First-principles data

DFT (r2SCAN) predicts that ZnScLa in P4/nmm has a magnitude of the Sc quadrupole coupling constant of 6.82 MHz, a frequency of the uppermost Sc NQR line of 1.46 MHz, a principal EFG component V_zz at the Zn site of 3.51 ×10²¹ V/m², a η of the EFG at Zn of 0.00, a magnitude of the Zn quadrupole coupling constant of 10.4 MHz and a frequency of the uppermost Zn NQR line of 3.11 MHz.

DFT (r2SCAN) gives La2Ni5Zn5 in Pmmm a spectral width of the hyperbolic regime of 0.00 eV and an average interband ε₂ between 800 and 2500 nm of 37.

DFT (r2SCAN) predicts that In4LaCa3 in P4/mmm has a 3d-projected local density of states at the Fermi level per eV per calcium atom of 0.31, a 5d-projected local density of states at the Fermi level per eV per lanthanum atom of 0.80, a 4f-projected local density of states at the Fermi level per eV per lanthanum atom of 0.094, a 5s-projected local density of states at the Fermi level per eV per indium atom of 0.039 and a 5p-projected local density of states at the Fermi level per eV per indium atom of 0.42.

r2SCAN+U gives MoY3O7 in C2221 a theoretical density of 5.48 g/cc.

r2SCAN+rVV10 shifted to the HSE06 gap gives TiAu3NaSe4 in P-43m an optical absorption coefficient for vertical transitions at a wavelength of 589 nm of 6.7 per μm and a η_max of an ideal 0.5 μm thick solar cell (direct transitions only) of 18.3 %.

DFT (r2SCAN) gives KNp3O9 in Pm an E_f of -2.98 eV per atom.

DFT (r2SCAN) gives CuNi2Fe2 in C2/m (remark: metallic, and in good metals electrons carry most of the heat) a bulk-to-shear modulus ratio of 2.76, a longitudinal wave velocity of 5.65 km/s, a transverse elastic wave velocity v_t of 2.79 km/s, a v_m of 3.13 km/s, a Debye temp. of 416 K and a κ_min of 1.2 W/m·K.

DFT (r2SCAN) gives AlLiB2O5 in C2/c an energy offset between the first and second valence bands of 0.00 eV.

DFT (r2SCAN) gives CrP2O8 in C2/c a slope of E_g versus pressure of 23.9 meV/GPa, a calculated volume deformation potential of the band gap a_V of -0.73 eV, a calculated a_V (lowest direct gap) of -0.02 eV, a d ln M/d ln V of 0.16 and a K of 30.5 GPa.

DFT (r2SCAN) predicts that Zr3Tc2Cu in P4/mmm has an unscreened Drude plasma energy of 5.03 eV, a minimum Drude plasma frequency over polarization directions of 4.79 eV, a lowest-energy plasmon of 12.45 eV, a solar absorptance α_s (opaque) of 44 %, a visible light transmittance of a 10 nm film of 19 % and a spectral width of the hyperbolic regime of 0.00 eV.

DFT (r2SCAN) predicts that Nb4Li3O12 in P1 has an elastic constant C24 of 10.6 GPa, an elastic constant C25 of 0.2 GPa, an elastic constant C26 of 7.2 GPa, an elastic constant C34 of 3.0 GPa, an elastic constant C35 of 3.3 GPa and an elastic constant C36 of -4.0 GPa.

DFT (r2SCAN) predicts that Sc2AsTe in P63/mmc has a wavelength at the reflectance minimum of 480 nm and a R at the reflectance dip of 32 %.